Computed values

formula & system & theory & smallest bond length between O of the adsorbate and Ru of the surface [angstrom] \\
\hline
atomic O adsorbed on Ru(10-15) precovered with 1.2 dmpd per nm² & 1.69 nm² cell, dmpd: 2,4-dimethylpentadienyl & rev-vdW-DF2 & 1.88 \\